[HSE06] polar o-phase ZrO2 (Pca2_1) doped with Y on 6.25% of cation sites, with 1.56% of the O sites vacant for charge compensation and a further 1.56% vacant uncompensated, stress-free, one quasi-random Zr30Y2O62 cell, single domain, axis 1 the long one and 3 along the polarization as counted from fluorite (remark: not checked against measurements): elastic constant C11 = 330 GPa, elastic constant C22 = 382 GPa, elastic constant C33 = 379 GPa, elastic constant C23 = 127 GPa, elastic constant C13 = 102 GPa, elastic constant C12 = 132 GPa
[LDA] wurtzite ZnO with 25% Cd on the cation sublattice, (0001) film at +3% biaxial strain, one quasi-random Zn36Cd12O48 cell, single domain (remark: not checked against measurements; the gap is narrow, which makes responses unsure): elastic constant C11 = 191 GPa, elastic constant C12 = 118 GPa, elastic constant C13 = 108 GPa, elastic constant C33 = 142 GPa, elastic constant C44 = 36 GPa
[HSE06] In-doped wurtzite ZnO with In on 12.5% of cation sites and charge-compensating vacancies on 6.25% of cation sites, stress-free, one quasi-random Zn39In6O48 cell, single domain (remark: not checked against measurements): elastic constant C11 = 175 GPa, elastic constant C12 = 100 GPa, elastic constant C13 = 83 GPa, elastic constant C33 = 157 GPa, elastic constant C44 = 39 GPa
[HSE06] polar Pca2₁ phase of HfO2 with 6.25 cat.% Mg and 12.5 cat.% Ta, stress-free, one quasi-random Hf26Ta4Mg2O64 cell, single domain, axis 1 the long one and 3 along the polarization as counted from fluorite (remark: not checked against measurements): elastic constant C11 = 321 GPa, elastic constant C22 = 402 GPa, elastic constant C33 = 396 GPa, elastic constant C23 = 124 GPa, elastic constant C13 = 81 GPa, elastic constant C12 = 122 GPa
[PBEsol] wurtzite GaN with Sc on 12.5% of the cation sites, stress-free, one quasi-random Ga42Sc6N48 cell, single domain (remark: not checked against measurements): elastic constant C11 = 310 GPa, elastic constant C12 = 131 GPa, elastic constant C13 = 107 GPa, elastic constant C33 = 314 GPa, elastic constant C44 = 82 GPa
[r²SCAN] (In, Y)-codoped w-AlN with In on 12.5% and Y on 12.5% of cation sites, stress-free, one quasi-random Al36In6Y6N48 cell, single domain (remark: not checked against measurements): elastic constant C11 = 311 GPa, elastic constant C12 = 131 GPa, elastic constant C13 = 113 GPa, elastic constant C33 = 291 GPa, elastic constant C44 = 91 GPa
[r²SCAN] wurtzite AlN with Ga on 16.7% of the cation sites, stress-free, one quasi-random Al40Ga8N48 cell, single domain (remark: not checked against measurements): elastic constant C11 = 399 GPa, elastic constant C12 = 137 GPa, elastic constant C13 = 102 GPa, elastic constant C33 = 393 GPa, elastic constant C44 = 117 GPa
[PBEsol] (Zn, V)-codoped w-AlN with Zn on 4.17% and V on 2.08% of cation sites, stress-free, one quasi-random Al45Zn2VN48 cell, single domain (remark: not checked against measurements): elastic constant C11 = 365 GPa, elastic constant C12 = 136 GPa, elastic constant C13 = 109 GPa, elastic constant C33 = 339 GPa, elastic constant C44 = 106 GPa
[HSE06] Pca21-phase HfO2 doped with 12.5% La and 6.25% Ge (cation-site basis) and containing 3.12% compensating O vacancies (O-site basis), stress-free, one quasi-random Hf26La4Ge2O62 cell, single domain, axis 1 the long one and 3 along the polarization as counted from fluorite (remark: not checked against measurements; the polar phase is strongly distorted): elastic constant C11 = 202 GPa, elastic constant C22 = 349 GPa, elastic constant C33 = 317 GPa, elastic constant C23 = 129 GPa, elastic constant C13 = 54 GPa, elastic constant C12 = 103 GPa
[r²SCAN] polar orthorhombic (Pca21) Hf0.5Zr0.5O2 with La on 6.25% of the cation sites and compensating vacancies on 1.56% of the O sites, (001) film at 0% biaxial strain, one quasi-random Hf15Zr15La2O63 cell, single domain, axis 1 the long one and 3 along the polarization as counted from fluorite (remark: not checked against measurements): elastic constant C11 = 334 GPa, elastic constant C22 = 362 GPa, elastic constant C33 = 367 GPa, elastic constant C23 = 122 GPa, elastic constant C13 = 103 GPa, elastic constant C12 = 129 GPa
[HSE06] phosphorus-substituted Al0.67Sc0.33N in the wurtzite structure at an anion-site concentration of 2.08%, stress-free, one quasi-random Al32Sc16PN47 cell, single domain (remark: not checked against measurements): elastic constant C11 = 309 GPa, elastic constant C12 = 149 GPa, elastic constant C13 = 128 GPa, elastic constant C33 = 212 GPa, elastic constant C44 = 102 GPa
[PBEsol] wurtzite-type AlN doped with zinc on 2.08% of the cation sites and oxygen on 2.08% of the anion sites, stress-free, one quasi-random Al47ZnN47O cell, single domain (remark: not checked against measurements): elastic constant C11 = 372 GPa, elastic constant C12 = 135 GPa, elastic constant C13 = 106 GPa, elastic constant C33 = 351 GPa, elastic constant C44 = 109 GPa
[PBEsol] wurtzite GaN with Sb on 4.17% of the cation sites, stress-free, one quasi-random Ga46Sb2N48 cell, single domain (remark: not checked against measurements): elastic constant C11 = 320 GPa, elastic constant C12 = 123 GPa, elastic constant C13 = 94 GPa, elastic constant C33 = 343 GPa, elastic constant C44 = 84 GPa
[HSE06] polar orthorhombic (Pca21) Hf0.5Zr0.5O2 with Yb on 18.8% of the cation sites and compensating vacancies on 4.69% of the O sites, stress-free, one quasi-random Hf13Zr13Yb6O61 cell, single domain, axis 1 the long one and 3 along the polarization as counted from fluorite (remark: not checked against measurements; the polar phase is strongly distorted): elastic constant C11 = 346 GPa, elastic constant C22 = 390 GPa, elastic constant C33 = 391 GPa, elastic constant C23 = 132 GPa, elastic constant C13 = 109 GPa, elastic constant C12 = 129 GPa
[LDA] wurtzite Al0.75Sc0.25N with 16.7% La on the cation sublattice, stress-free, one quasi-random Al28Sc12La8N48 cell, single domain (remark: not checked against measurements): elastic constant C11 = 218 GPa, elastic constant C12 = 135 GPa, elastic constant C13 = 121 GPa, elastic constant C33 = 202 GPa, elastic constant C44 = 62 GPa
[r2SCAN+rVV10] polar orthorhombic Hf0.5Zr0.5O2 with Ge substituting for 9.38% of the cations, stress-free, one quasi-random Zr15Hf14Ge3O64 cell, single domain, axis 1 the long one and 3 along the polarization as counted from fluorite (remark: not checked against measurements): elastic constant C11 = 291 GPa, elastic constant C22 = 387 GPa, elastic constant C33 = 392 GPa, elastic constant C23 = 139 GPa, elastic constant C13 = 91 GPa, elastic constant C12 = 119 GPa
[r²SCAN] wurtzite ZnO with Ca on 8.33% of the cation sites, (0001) film at +1% biaxial strain, one quasi-random Zn44Ca4O48 cell, single domain (remark: not checked against measurements): elastic constant C11 = 195 GPa, elastic constant C12 = 120 GPa, elastic constant C13 = 106 GPa, elastic constant C33 = 167 GPa, elastic constant C44 = 40 GPa
[r2SCAN+rVV10] wurtzite-type AlN doped with calcium on 2.08% of the cation sites and oxygen on 2.08% of the anion sites, stress-free, one quasi-random Al47CaN47O cell, single domain (remark: not checked against measurements): elastic constant C11 = 393 GPa, elastic constant C12 = 141 GPa, elastic constant C13 = 109 GPa, elastic constant C33 = 366 GPa, elastic constant C44 = 118 GPa
[PBEsol] polar orthorhombic (Pca21) HfO2 with In on 18.8% of the cation sites and compensating vacancies on 4.69% of the O sites, stress-free, one quasi-random Hf26In6O61 cell, single domain, axis 1 the long one and 3 along the polarization as counted from fluorite (remark: not checked against measurements): elastic constant C11 = 322 GPa, elastic constant C22 = 360 GPa, elastic constant C33 = 373 GPa, elastic constant C23 = 128 GPa, elastic constant C13 = 105 GPa, elastic constant C12 = 125 GPa
[r2SCAN+rVV10] wurtzite Al0.83Sc0.17N with 16.7% Lu on the cation sublattice, stress-free, one quasi-random Al32Sc8Lu8N48 cell, single domain (remark: not checked against measurements): elastic constant C11 = 294 GPa, elastic constant C12 = 146 GPa, elastic constant C13 = 130 GPa, elastic constant C33 = 223 GPa, elastic constant C44 = 96 GPa
[PBEsol] (Ca, Hf)-codoped w-AlN with Ca on 8.33% and Hf on 8.33% of cation sites, (0001) film at +2% biaxial strain, one quasi-random Al40Ca4Hf4N48 cell, single domain (remark: not checked against measurements): elastic constant C11 = 287 GPa, elastic constant C12 = 117 GPa, elastic constant C13 = 112 GPa, elastic constant C33 = 217 GPa, elastic constant C44 = 103 GPa
[LDA] wurtzite GaN with La on 16.7% of the cation sites, (0001) film at 0% biaxial strain, one quasi-random Ga40La8N48 cell, single domain (remark: not checked against measurements): elastic constant C11 = 264 GPa, elastic constant C12 = 131 GPa, elastic constant C13 = 108 GPa, elastic constant C33 = 287 GPa, elastic constant C44 = 65 GPa
[HSE06] polar orthorhombic (Pca21) Hf0.5Zr0.5O2 with C on 12.5% of the cation sites, stress-free, one quasi-random Hf14Zr14C4O64 cell, single domain, axis 1 the long one and 3 along the polarization as counted from fluorite (remark: not checked against measurements): elastic constant C11 = 265 GPa, elastic constant C22 = 298 GPa, elastic constant C33 = 318 GPa, elastic constant C23 = 101 GPa, elastic constant C13 = 84 GPa, elastic constant C12 = 100 GPa
[r²SCAN] Ce-doped wurtzite Zn0.67Mg0.33O with Ce on 2.08% of cation sites and charge-compensating vacancies on 2.08% of cation sites, stress-free, one quasi-random Zn30Mg16CeO48 cell, single domain (remark: not checked against measurements): elastic constant C11 = 188 GPa, elastic constant C12 = 107 GPa, elastic constant C13 = 94 GPa, elastic constant C33 = 187 GPa, elastic constant C44 = 39 GPa